Calculated properties

Crystal; Space group; System; Method; Remark; net spin moment [μB per atom]
Al2Fe3Ti; P4/mmm, no. 123; -; r²SCAN-L; -; 0.24
Ag3CrSc3Se8; R-3m, no. 166; -; r2SCAN; -; 0.19
Co2Pd3; Cmmm, no. 65; parallel (FM) spin order; LDA; -; 0.92
Rh3Cu2Ag2; Cmcm; -; PBEsol; -; 0.04
NiSn2U2Zn; P-6m2, no. 187; biaxially strained by +2% in the (0001) plane; PBEsol+SOC; -; 0.77
Ag3VF7; Cm; -; PBEsol; -; 0.09
CoGeTi; P-62m, no. 189; at 5 GPa; MS2; -; 0.32
Co2NiCu3Sn2; Pm; -1% uniaxial strain along [001]; SOGGA11; -; 0.18
CoPt6Ni; P4/mmm; -; PBEsol; -; 0.50
manganese tetraboride (MnB4); Immm, no. 71; -; PBEsol; -; 0.11
CoFePb; P63/mmc, no. 194; -; TM; -; 1.26
MnO4Zr; P21/c, no. 14; at 3 GPa; AK13; -; 0.00
VPt2Al4; R-3m; +3% uniaxial strain along [1-100]; HISS; not the ground state; 0.00
AmO2; Fm-3m; -; r2SCAN; -; 1.67
MoS8Ti2Zr; P2/m, no. 10; uniaxial strain ∥ [100]: -2.25%; HSE06; -; 0.17
NbCo4Ge3; I4/mmm; -; HSE06; doubtful: it relaxed to a cell whose proportions differ from the given one's by over 8%; 0.60
CrGd2O6; I-42m, no. 121; -; PBEsol+SOC; -; 1.55
CmS2; P21/m, no. 11; uniaxial strain ∥ [001]: +1.6%; MS1; -; 0.00
VPdAu6; C2/m; -; optB88-vdW; -; 0.34
CoGa2MgRh4; P4/mmm, no. 123; under +1.2% shear between [001] and [110]; r2SCAN; -; 0.42
As2Cr3O2Pb2; I-4m2, no. 119; biaxially strained by -2% in the (001) plane; r2SCAN; doubtful: it relaxed to a cell whose proportions differ from the given one's by over 8%; 0.38
CoMgRuZr; F-43m, no. 216; using the ZrRuCoAl cell parameters; r2SCAN; -; 0.00
Ag2CuO4Si; I-4, no. 82; -; LDA; -; 0.11
Ir2Ni; C2/m, no. 12; -; PBEsol; -; 0.01